## Mg_Ti at the (113) twin boundary in C54 TiSi2, Ti replaced by the solute 1.2 Å from the plane of the boundary, one solute every 0.72 nm², axes a, b, c in order of increasing length
r2SCAN results
remark: not checked against measurements
segregation energy from a substitutional site in bulk TiSi2 (negative if bound): -1.37 eV

## reactant complex of the gas-phase silylation Cu(iPr-amd) + SiHCl3 → Cu(SiCl3) + HiPr-amd, singlet; HiPr-amd: N,N'-diisopropylacetamidine, iPr-amd: N,N'-diisopropylacetamidinate
PBE0-D3(BJ)//ωB97X-D3(BJ) results
remark: not checked against measurements
enthalpy at 298 K relative to the separated reactants: -97.5 kJ/mol

## bond scission in adsorbed CH2NH2 yielding CHNH2* + H* on the Ni/Si termination of NiSi(010) (Miller indices for b < a < c)
harmonic transition-state theory on r²SCAN+rVV10//rev-vdW-DF2 results
remark: the same calculation in rev-vdW-DF2 missed its lab check on barriers
log10 of the forward rate constant in s⁻¹ (200 °C): -1.0
log10 of the forward rate constant in s⁻¹ (300 °C): 1.6
log10 of the forward rate constant in s⁻¹ (400 °C): 3.5
log10 of the backward rate constant in s⁻¹ (300 °C, per site at unit coverages): 2.8

## an extra Ge atom in organosilicate glass (SiCOH) with one methyl group to each Si, charge +2, Fermi level at mid-gap, mean over cells' lowest sites
r2SCAN results
remark: not checked against measurements; the glass is a bond-switching model
solution energy (against bulk Ge): 4.99 eV
solution energy (against a free Ge atom): 1.11 eV

## (01-12) surface of InF3, reaction In(PEt3)* + PEt3(g) → In(PEt3)2* at a top In atom (originally bonded to 6 F), 1.17 nm² slab cell
HSE06-D3(BJ)//r²SCAN+rVV10 results
remark: not checked against measurements; a state may be metastable; crowded by its periodic images
reaction energy of the ligand's uptake: -0.44 eV

## c-boron nitride, Mn dopant on a B site (MnB), charge 0, spin 2, about D2d symmetry, nucleus: N with 4 B at 1.54 to 1.57 Å, 3.99 Å from the atom with the most spin, mean of 4 alike
r²SCAN on HSE06 geometries results
remark: the ground state is unsure; in a test radical the isotropic part was over 25% off the all-electron value
isotropic ¹⁴N hyperfine coupling a: 1.30 MHz
axial ¹⁴N hyperfine coupling b (A∥ = a + 2b): 0.21 MHz

## an N vacancy near the interface of Al2O3 on Al0.25Ga0.75N(0001), 0.9 Å into the Al0.25Ga0.75N from interface 2, the N face, (000-1), of Al0.25Ga0.75N against Al2O3, at a site bonded to 1 Al + 3 Ga
HSE06 results
remark: one site in one model; this method missed its lab check
isotropic Ga-69 hyperfine coupling of the atom with the most spin (charge state 0): 1944.0 MHz

## amorphous In-Ga mixed oxide with a molar In-to-Ga ratio of 1:2, Ga atom (bonded to 4 O; to 5 O without the defect; 2.19 Å from the defect) at an O vacancy (charge +2; the missing O was bonded to 1 In and 2 Ga; nearest metals In at 2.1 Å, Ga at 2.2 Å, Ga at 2.4 Å, Ga at 3.0 Å and Ga at 3.7 Å)
LAK on r²SCAN geometries results
remark: such values missed their lab check; a learned potential made the glass; includes a lasting rearrangement of the glass
quadrupole coupling C_Q of ⁷¹Ga: 25.7 MHz

## amorphous In-Zn mixed oxide with a molar In-to-Zn ratio of 1:5, Zn atom (bonded to 4 O; 1.98 Å from the defect) at an O vacancy (charge 0; the missing O was bonded to 2 In and 2 Zn; nearest metals In at 1.5 Å, Zn at 2.0 Å, In at 2.5 Å, Zn at 2.5 Å and Zn at 3.3 Å)
HSE06 on r²SCAN geometries results
remark: such values missed their lab check; a learned potential made the glass; includes a lasting rearrangement of the glass
quadrupole coupling C_Q of ⁶⁷Zn: 16.9 MHz

## InMe3 adsorbed on bare Ag(111), coverage 0.87 per nm², intact
vdW-DF2 results
remark: the same calculation in r2SCAN+rVV10 missed its lab check
adsorption energy (negative if bound): -0.51 eV

## amorphous InGaZnO_x (In/Ga/Zn molar ratio 5/1/6), metal with a share of the trapped electrons at an O vacancy (charge 0)
LAK on r²SCAN geometries results
remark: such values missed their lab check, which had only other elements; a learned potential made the glass; some sites may ionize in a larger cell; some sites include a lasting rearrangement of the glass
size of the quadrupole coupling C_Q of ¹¹⁵In (mean over the 3 sites where it's bonded to 5 O): 213 MHz

## splitting of Al(CH3)3* into Al(CH3)2* and CH3* on the aluminum-terminated (110) face of Al3Ti already carrying 17.9 adsorbed titanium atoms per square nanometer, slab cell with a surface area of 1.4 nm²
RPBE//rev-vdW-DF2 results
remark: the surface itself rearranges; the program warned about an electronic state; no saddle was found on the path
energy of the proposed path's top relative to the gas-phase reactant: -1.85 eV

## the aqueous equilibrium [TaO(OH)3(H2O)2] + C9H7NO ⇌ [Ta(C9H6NO)(OH)4] + 2 H2O, ligand, in any protonation state: 8-hydroxyquinolinate
PBE0-D3(BJ)/SMD//B3LYP-D4 with no outer waters results
remark: not checked against measurements, and ωB97M-V/SMD's mean absolute error on binding constants is 9.3 log units
log10 of the equilibrium constant at 25 °C: 9.2

## attack of HF2⁻, accompanied by NH4⁺, that cleaves the Si–Ge bond of Si(GeH3)3-GeH3 (a molecular model of SiGe) in water, with 3 extra waters treated explicitly, 1 mol L⁻¹ preassembled etchant, direct pathway involving no adduct
PBE0-D3(BJ)/SMD//B3LYP-D4 results
remark: this method missed its lab check; the change with temperature is unreliable; ωB97M-V's barriers for Ge and SiGe are far above those from measured etch rates
log10 of the Eyring rate per bond in s⁻¹ (80 °C, 1 mol/L of preassociated etchant): -6.5

## thermal Co ALD on Co(0001) with Co(tmeda)Cl2 as the precursor and NH3 as the co-reactant, doses: 10 Pa for 2 s then 100 Pa for 10 s, with 5 s purges, tmeda: tetramethylethylenediamine
a mean-field microkinetic model on optB88-vdW//rev-vdW-DF2 (worse than guessing on published processes) results
remark: this model missed its lab check; depends on steps whose barriers are unknown; the model has no sink for the precursor's carbon, so any that stays limits growth; no growth of Co, with solid C favoured; that may be false, as this functional puts deposition too far uphill
net Co growth per cycle (100 °C): 0.00 atoms/nm²

## the aqueous cleavage of the Si-N bond of Si(NH2)2(OH)-NHSiH3 (a cluster model of silicon nitride) by water, 6 further explicit waters, in pure water, associative path
LC-ωPBE-D3(BJ)/SMD//B3LYP-D4 results
remark: this method missed its lab check; the change with temperature is unreliable; ωB97M-V's Si-N barriers are far below those from measured etch rates
log10 of the Eyring rate per bond in s⁻¹ (80 °C, in pure water): 4.4
log10 of the Eyring rate per bond in s⁻¹ (160 °C, in pure water): 4.0

## hexagonal tantalum nitride (P-62m, hexagonal), interstitial B (B_i) diffusion, host N pushed off its site and replaced by B in the relaxed initial state
PBEsol on rescaled r²SCAN geometries results
remark: not checked against measurements
migration barrier for diffusion in three dimensions (without zero-point energy): 3.25 eV
migration barrier for diffusion in three dimensions (with zero-point energy from r2SCAN): 3.27 eV

## hydroxylated α-cristobalite SiO2(101) (single silanols, 4.9 OH/nm²), C atom (in C9H22O4V; bonded to H, O and 2 C; one of 3 alike) of the adsorbed product of the step O-H* + VO(OiPr)3 → O-V(OH)(OiPr)3*, adsorbed at an areal density of 0.61/nm²
PBEsol ΔSCF on r²SCAN+rVV10 geometries results
remark: not checked against measurements; the product may have lower forms
core-level C 1s binding-energy shift (relative to C bonded to H, O and 2 C in gaseous VO(OiPr)3): -0.02 eV

## hydroxylated monoclinic HfO2(-111), with 2.3 terminal OH and 2.3 bridging OH per nm², reaction O-H* + AlMeCl2 → O-AlCl2* + CH4 (first ligand exchange), 1.31 nm² cell
r²SCAN+rVV10 results
zero-point correction to the activation barrier (from the adsorbed state): -0.11 eV
zero-point correction to the transition-state energy (relative to the separated reactants): -0.04 eV
zero-point correction to the adsorption energy before reaction: 0.07 eV
zero-point correction to the reaction energy (from the separated reactants to the separated products): 0.04 eV

## hydroxylated (0001) surface of α-Al2O3 with a bridging OH density of 15.3 nm⁻², C atom (in a molecule with no bond to the surface; bonded to 3 H and O) of intact adsorbed Hf(MeCp)2Me(OMe), adsorbed at an areal density of 0.73/nm²
PBEsol ΔSCF on r²SCAN+rVV10 geometries results
remark: not checked against measurements
core-level C 1s binding-energy shift (relative to C bonded to 3 H and O in gaseous Hf(MeCp)2Me(OMe)): -1.17 eV

## bare GaAs(110), Cl atom (bonded to Ti; one of 2 alike) of intact adsorbed TiCl4, coverage 0.74 per nm²
r²SCAN+rVV10 results
bond length Cl-Ti: 2.21 Å
height above the adsorbate-free surface's top heavy atom: 2.9 Å

## MgZn7Se8 (F-43m), Sn on Se's site, an ordered alloy, on the 16e site with 4 Zn neighbours at a mean 2.47 Å
DD-RSH-CAM results
transition level above valence band (-1/-2): 2.88 eV
transition level below conduction band (-1/-2): 0.33 eV

## amorphous In-Ga-Zn oxide (In:Ga:Zn = 10:1:1), O atom (bonded to 3 In; 3.73 Å from the defect) at an O vacancy (charge +2; the missing O was bonded to 3 In and 1 Ga; nearest metals Ga at 2.0 Å, In at 2.3 Å, In at 2.4 Å, In at 2.9 Å and In at 3.5 Å)
r2SCAN results
remark: not checked against measurements; a learned potential made the glass; includes a lasting rearrangement of the glass; without the cell's charged background, about 0.2 eV higher per unit of positive charge; with the core hole its sign may differ
initial-state O 1s binding-energy shift (relative to its element's mean in the defect-free film): -1.15 eV
initial-state O 1s binding-energy shift (relative to the same atom without the defect): -0.17 eV

## clean (0001) surface of hexagonal La2O3, C atom (bonded to 3 H and O) of intact adsorbed MeOH, adsorbed at an areal density of 0.83/nm²
HSE06 ΔSCF on r²SCAN+rVV10 geometries results
remark: its lab check passed, but had no case like this; at best metastable, as a reacted form is lower; a little less sure, as it converged slowly
core-level C 1s binding energy (from the vacuum level of the adsorbate-free surface, calibrated to one measured line): 291.20 eV